Simulation summary

HSE06 run on InAl3As3Sb [Amm2] finished: energy of formation = -0.47 eV per atom
TM run on Cd3SnSSe3 [Cm, monoclinic] (remark: doubtful: it includes the strain energy of another functional's geometry) finished: energy of formation = -0.52 eV per atom
MACE-MPA-0 (machine-learned potential) run on Rb2ScRuO6 [Fm-3m] finished: energy of formation = -1.83 eV per atom
optB88-vdW run on Pd2Pt13 [P-1, triclinic] (remark: doubtful: it includes the strain energy of another functional's geometry) finished: energy of formation = 0.00 eV per atom